Simulation summary

| formula | symmetry | system | method | result | measured |
|---|---|---|---|---|---|
| TiMnTe4 | C2/m | - | MS1 | density of states within about 0.2 eV of the Fermi level 0.392 states/eV per atom; spin polarisation near the Fermi level 57.74 %; largest spin moment on one atom 3.575 μB | - |
| Pb₅Si₄C | Imm2 | on the lattice of Sn5Si4C | DFT-LDA | density of states within about 0.2 eV of the Fermi level 0.377 states/eV per atom | - |
| Ca2CdAuZn4 | Pm | - | rMS-RPBEl | density of states within about 0.2 eV of the Fermi level 0.494 states/eV per atom | - |
| SnInAl₂Cu₂Sc₂ | Cmmm | - | DFT (r2SCAN) | density of states within about 0.2 eV of the Fermi level 0.428 states/eV per atom | - |
| UGeSe | I4/mmm | +0.5% uniaxial strain along [001] | DFT (r2SCAN) | density of states within about 0.2 eV of the Fermi level 1.361 states/eV per atom; spin polarisation near the Fermi level 86.36 %; largest spin moment on one atom 2.059 μB | unstrained UGeSe (UGeTe type, I4/mmm): ordered moment 0.3 μB (for U) |
| 3R-TaS2 | R3m | -0.5% biaxial strain in the (0001) plane | rev-vdW-DF2 | density of states within about 0.2 eV of the Fermi level 0.769 states/eV per atom; mean Fermi velocity 2.640 10⁵ m/s; energy relative to the unstrained cell 0.856 meV/atom; mean in-plane stress, positive in tension -1.336 GPa | - |
| WAs (tungsten arsenide) | Pnma | - | DFT (r2SCAN) | density of states within about 0.2 eV of the Fermi level 0.401 states/eV per atom | - |
| Ni₅PbAs (nickel lead arsenide) | P4/mmm | - | DFT (r2SCAN) | density of states within about 0.2 eV of the Fermi level 0.635 states/eV per atom | - |